Simulation summary

| formula | space group | theory | remark | result |
|---|---|---|---|---|
| SrPbGeO4 | P212121, no. 19 | DFT-r2SCAN | signs depend on the cell's orientation | EO coefficient r63 1.80 pm/V; EO coefficient r41 0.99 pm/V; EO coefficient r52 -0.45 pm/V |
| strontium hexafluorozirconate (SrZrF6) | Cmme, no. 67 | DFT-r2SCAN | - | dω/dP of the highest-frequency phonon 6.0 cm-1/GPa; −d ln ω_max/d ln V 0.91; lowest Grüneisen parameter among modes from 50 cm-1 upward -7.4; incompressibility 87 GPa |